| compound | symmetry | case | theory | result |
|---|---|---|---|---|
| Ni2TiRe2TeO14 | R3 | - | r2SCAN+U+rVV10 | density 5.54 g/cc; formation energy with respect to competing phases 57 meV per atom |
| Ga4As2O9 | P2/m | (10-1) slab | r2SCAN | specific surface energy 0.81 J/m² |
| AgAu2Sc2InO6 | C2/m | - | HSEsol | calculated smallest direct gap 2.53 eV; density 8.08 g/cc; formation energy with respect to competing phases 19 meV per atom |
| trigonal yttrium oxyfluoride | - | interstitial sodium atom (Na(i)) | the study of a defect (r2SCAN, against HSE06's band edges) | ΔEf of the defect at midgap under optimal growth conditions for its formation 0.14 eV; sodium interstitial defect formation energy relative to the pure element, with the Fermi level at midgap 0.14 eV |
| V4InB4 | Pmmn | - | r2SCAN | enthalpy of formation -0.72 eV/atom |
| germanium disulfide | P-3 | - | r2SCAN+D4 | net spin moment 0.00 Bohr magnetons per atom |
| strontium protactinium oxide (SrPa2O6) | P-31m | (0001) slab | r2SCAN | specific surface energy 0.49 J/m² |
| δ-bismuth triborate | - | - | r2SCAN | self-trapping energy for holes 0.55 eV; depth of the in-gap state of the self-trapped hole 2.05 eV |
| NaBeAsO4 | I-4 | - | HSE06 | calculated bandgap 6.48 eV |
| CuPt2Se6 | P-31m | - | r2SCAN+D4 | bulk modulus B0 65 GPa |
| intermetallic Ni3ZnGa2 | P-6m2 | - | r2SCAN | net spin moment 0.00 Bohr magnetons per atom |
| Y6SiTe7 | P-1 | - | r2SCAN+rVV10 | density 5.33 g/cc; formation energy with respect to competing phases 16 meV per atom; cohesion energy 5.03 eV/atom |
| intermetallic ScHfVAl3 | R3m | (02-21) slab | r2SCAN | specific surface energy 1.82 J/m² |
| yttrium tungsten molybdenum oxide (YW2MoO8) | P2/c | - | r2SCAN+U | density 7.66 g/cc; formation energy with respect to competing phases 63 meV per atom |
| titanium tin tantalum oxide (Ti3Sn8TaO16) | C222 | - | r2SCAN+U | calculated bandgap 0.86 eV |
| intermetallic Cs4PtSn9 | I4mm | - | r2SCAN+rVV10 | calculated smallest direct gap 1.74 eV |
| La3V2O7 | C2/m | neutral O vacancy | r2SCAN | vacancy-induced change in total magnetic moment 0.00 μ_B |
| CsZr2N3 | I4/mmm | neutral N vacancy, N-rich | r2SCAN | ΔEf 3.41 eV |
| gadolinium scandium gallium oxide (Gd2ScGaO6) | P21/c | (010) slab, against: GaN | HSE06, as a correction to r2SCAN | HSE06 ionization potential 7.38 eV; HSE06 electron affinity 0.99 eV |
| zinc titanium vanadium nitride (Zn8Ti6V6N9) | P-3 | - | r2SCAN | density 6.37 g/cc; formation energy with respect to competing phases 35 meV per atom; cohesion energy 4.94 eV/atom; Fermi-level density of states 0.25 per eV per atom |
| ScGeSe | P4/nmm | - | r2SCAN | density 5.55 g/cc; formation energy with respect to competing phases 140 meV per atom; cohesion energy 4.65 eV/atom; Fermi-level density of states 0.35 per eV per atom |
| zirconium arsenide (Zr3As2) | Pnma | (100) slab | r2SCAN | specific surface energy 1.58 J/m² |
| bismuth magnesium gallium oxide (BiMg2GaO6) | R3 | ion: Cu, by: interstitial, directions: 1 | a learned potential (on structures that it relaxed and DFT didn't) | MLFF-predicted migration energy Em of Cu_i along the easiest route 1.20 eV |
| RbKHf6Ti9C12O6 | P-6c2 | - | r2SCAN | density 7.22 g/cc; formation energy with respect to competing phases 38 meV per atom; cohesion energy 7.08 eV/atom; Fermi-level density of states 0.09 per eV per atom |